TiAl2 (Cmmm), +2% uniaxial strain along [010], other dimensions held; DFT-PBE; electronic density of states near the Fermi level (within about 0.2 eV): 0.451 states/eV per atom; ΔE vs. the undeformed cell: 3.777 meV atom⁻¹; uniaxial stress (tension positive): 3.952 GPa
barium zirconium lead oxide Ba2ZrPbO6 (No. 123), (001) in-plane biaxial strain of -1.2%; DFT-PBEsol; effective mass of electrons: 0.21 m_0
lanthanum iron aluminum oxide La2FeAlO6 (No. 148); DFT-HSE06; maximum local spin moment: 0.977 μB
scandium indium nitride Sc2InN3 (No. 164), +2% biaxial (10-10) strain at constant perpendicular cell length; DFT-PBEsol (remark: doubtful); effective mass of electrons: 0.51 m_0